{"formula": "W on BeTe(001)", "xc": "r²SCAN with HSE06 band edges", "remark": "this method failed a lab check: a barrier's change between two contacts on one III–V crystal; this method failed a lab check: a barrier's change between two nitrides or other such compounds on Si or Ge", "electron barrier [eV]": 2.29, "hole barrier [eV]": 0.122}
{"formula": "Fm-3m Ag(100) on R-3m NaErS2(10-14), fit 2", "xc": "r²SCAN+rVV10 with HSE06 band edges", "remark": "this method failed a lab check: a barrier's change between two metals on one substrate; 4f levels left out", "electron barrier [eV]": 0.795, "hole barrier [eV]": 2.34}
{"formula": "1L PtSe₂/Ti (0001)", "xc": "r²SCAN+rVV10 with HSE06 band edges", "remark": "the sheet didn't stay whole; this method failed a lab check: a barrier's change between two contacts, against spectra", "electron barrier [eV]": 1.73, "hole barrier [eV]": 0.00844}
{"formula": "Fm-3m Pd(110) on P-62m CaP(10-10)", "xc": "r²SCAN+rVV10 with HSE06 band edges", "remark": "this method failed a lab check: a barrier's change between two metals on one substrate", "electron barrier [eV]": 0.483, "hole barrier [eV]": 0.544}
{"formula": "hexagonal CaAgP (10-10) with a 3C-Ag (110) overlayer", "xc": "r²SCAN+rVV10 with HSE06 band edges", "remark": "this method failed a lab check: a barrier's change between two metals on one substrate", "electron barrier [eV]": 0.112, "hole barrier [eV]": 0.0301}
{"formula": "tetragonal TeO₂ (110) with a tetragonal Mo₅Si₃ (110) overlayer", "xc": "r²SCAN+rVV10 with HSE06 band edges", "remark": "this method failed a lab check: a barrier's change between two metals on one substrate", "electron barrier [eV]": 1.55, "hole barrier [eV]": 2.58}
{"formula": "Re (0001) deposited on MgO (001)", "xc": "r²SCAN+rVV10 with HSE06 band edges", "electron barrier [eV]": 3.87}
{"formula": "Fm-3m Al(100) on I-42m Cu2HgSiTe4(001)", "xc": "r²SCAN+rVV10 with HSE06 band edges", "remark": "this method failed a lab check: a barrier's change between two metals on one substrate", "electron barrier [eV]": 0.0890, "hole barrier [eV]": 0.604}
{"formula": "Pt (001) deposited on Mg₂SiO₄ (100)", "xc": "r²SCAN+rVV10 with HSE06 band edges", "electron barrier [eV]": 4.18}
{"formula": "orthorhombic Sb₂S₃ (100) with a hexagonal MoP (10-10) overlayer", "xc": "r²SCAN+rVV10 with HSE06 band edges", "remark": "this method failed a lab check: a barrier's change between two metals on one substrate", "electron barrier [eV]": 0.467, "hole barrier [eV]": 1.32}
{"formula": "tetragonal CaMoO₄ (001) with a face-centered cubic Rh (100) overlayer", "xc": "r²SCAN+rVV10 with HSE06 band edges", "remark": "this method failed a lab check: a barrier's change between two metals on one substrate", "electron barrier [eV]": 0.912, "hole barrier [eV]": 3.91}
{"formula": "orthorhombic GdAlO₃ (001) with a MgCu2-type YPt₂ (110) overlayer", "xc": "r²SCAN+rVV10 with HSE06 band edges", "remark": "this method failed a lab check: a barrier's change between two metals on one substrate; 4f levels left out", "electron barrier [eV]": 2.55, "hole barrier [eV]": 4.28}
{"formula": "P63/mmc Ti3AlC2(0001) on F-43m InSb(111)B, fit 2", "xc": "r²SCAN+rVV10 with HSE06 band edges", "remark": "this method failed a lab check: a barrier's change between two metals on one substrate", "electron barrier [eV]": 0.0332, "hole barrier [eV]": 0.0556}
{"formula": "Fm-3m Cu(100) on Pnma BaCu2S2(100)", "xc": "r²SCAN+rVV10 with HSE06 band edges", "remark": "this method failed a lab check: a barrier's change between two metals on one substrate", "electron barrier [eV]": 1.06, "hole barrier [eV]": 0.976}
{"formula": "tetragonal NiF₂ (110) with an orthorhombic MoP₂ (010) overlayer", "xc": "r²SCAN+rVV10 with HSE06 band edges", "remark": "this method failed a lab check: a barrier's change between two metals on one substrate", "electron barrier [eV]": 2.26, "hole barrier [eV]": 3.73}
{"formula": "rhombohedral NaNO₃ (10-14) with a hexagonal NiSb (10-10) overlayer", "xc": "r²SCAN+rVV10 with HSE06 band edges", "remark": "this method failed a lab check: a barrier's change between two metals on one substrate", "electron barrier [eV]": 1.86, "hole barrier [eV]": 3.27}
{"formula": "orthorhombic BaMgF₄ (010) with a face-centered cubic Rh (111) overlayer", "xc": "r²SCAN+rVV10 with HSE06 band edges", "remark": "this method failed a lab check: a barrier's change between two metals on one substrate", "electron barrier [eV]": 3.52, "hole barrier [eV]": 5.94}
{"formula": "B1 CdO (100) with a face-centered cubic Au (100) overlayer", "xc": "r²SCAN+rVV10 with HSE06 band edges", "remark": "this method failed a lab check: a barrier's change between two metals on one substrate", "electron barrier [eV]": -0.401, "hole barrier [eV]": 1.28}
{"formula": "rhombohedral NdAlO₃ (10-14) with a cubic MgPd (110) overlayer", "xc": "r²SCAN+rVV10 with HSE06 band edges", "remark": "this method failed a lab check: a barrier's change between two metals on one substrate; 4f levels left out", "electron barrier [eV]": 1.50, "hole barrier [eV]": 4.17}
{"formula": "monoclinic LaTaO₄ (001) with an α-Ti₃SiC₂ (0001) overlayer", "xc": "r²SCAN+rVV10 with HSE06 band edges", "remark": "this method failed a lab check: a barrier's change between two metals on one substrate", "electron barrier [eV]": 1.09, "hole barrier [eV]": 3.91}
{"formula": "1L MoSSe (S side down)/TaS₂", "xc": "r²SCAN+rVV10 with HSE06 band edges", "remark": "this method failed a lab check: a barrier's change between two contacts, against spectra", "electron barrier [eV]": 1.51, "hole barrier [eV]": 0.433}
{"formula": "orthorhombic KO (111) with a H-phase Ti₂AlN (0001) overlayer", "xc": "r²SCAN+rVV10 with HSE06 band edges", "remark": "this method failed a lab check: a barrier's change between two metals on one substrate", "electron barrier [eV]": 3.29, "hole barrier [eV]": 0.950}
{"formula": "cubic BeSe (110) with a tetragonal TiAl (110) overlayer", "xc": "r²SCAN+rVV10 with HSE06 band edges", "remark": "this method failed a lab check: a barrier's change between two metals on one substrate", "electron barrier [eV]": 1.20, "hole barrier [eV]": 2.14}
{"formula": "rhombohedral RbSmS₂ (0001) with a monoclinic Nb₂Se (001) overlayer", "xc": "r²SCAN+rVV10 with HSE06 band edges", "remark": "this method failed a lab check: a barrier's change between two metals on one substrate; 4f levels left out", "electron barrier [eV]": 2.80, "hole barrier [eV]": 0.292}